## Ti5W4O40P7 in P1, No. 1
r2SCAN+U results
remark: the magnetic order is undecided
largest atom-resolved magnetic moment: 0.74 μ_B
magnetisation μ_0M: 0.02 T
energy gain of the FM state over the most stable alternative spin configuration: 0.0 meV per magnetic atom

## Y7NaC4 in P-6m2, No. 187
r²SCAN results
remark: the magnetic order is undecided
largest atom-resolved magnetic moment: 0.12 μ_B
magnetisation μ_0M: 0.01 T
absolute DOS spin polarization at E_F: 53 %
energy gain of the FM state over the most stable alternative spin configuration: 0.0 meV per magnetic atom

## Ni10Pd6B in Im-3m
r²SCAN results
largest atom-resolved magnetic moment: 1.02 μ_B
magnetisation μ_0M: 0.44 T
absolute DOS spin polarization at E_F: 73 %

## Cu4Ag12TeBr15 in I-43m, No. 217
r²SCAN results
largest atom-resolved magnetic moment: 0.14 μ_B
magnetisation μ_0M: 0.01 T
absolute DOS spin polarization at E_F: 84 %
energy gain of the FM state over the most stable alternative spin configuration: 6 meV per magnetic atom